Formula & System & Theory & Remark & Result \\
\hline
substrate-free HfO$_{2}$ film with a thickness of 8 cation layers, cut parallel to the (101) plane of the polar Pca21 crystal & polar axis c, with 2 × (OH⁻ added on the positive face and H⁺ added on the negative face) per 36 Å² cell & r2SCAN+rVV10 & not checked against measurements; includes the effect of the field from its faces' net charge; the bare film is only metastable & reaction energy relative to the bare film per pair of charges added to the surfaces, with uptake of H$_{2}$O (negative if favorable) -2.528 eV \\
substrate-free Hf$_{0.5}$Zr$_{0.5}$O$_{2}$ film with a thickness of 8 cation layers, cut parallel to the (011) plane of the polar Pca21 crystal & polar axis c, Hf and Zr in alternate planes, with 3 H2O taken up on each face per 37 Å² cell & PBEsol on r2SCAN+rVV10 geometries & the same calculation in r2SCAN+rVV10 missed its lab check; includes the effect of the field from its faces' net charge; the bare film is only metastable & mean H$_{2}$O uptake energy per molecule, relative to the adsorbate-free film (negative if downhill) -1.346 eV \\
substrate-free ZrO$_{2}$ film with a thickness of 6 cation layers, cut parallel to the (001) plane of the polar Pca21 crystal & polar axis c, with 1 × (OH⁻ added on the positive face and H⁺ added on the negative face) per 27 Å² cell & HSE06 on r2SCAN+rVV10 geometries & not checked against measurements; rough, as the bare film leaves this phase & reaction energy relative to the bare film per pair of charges added to the surfaces, with uptake of H$_{2}$O (negative if favorable) -0.338 eV \\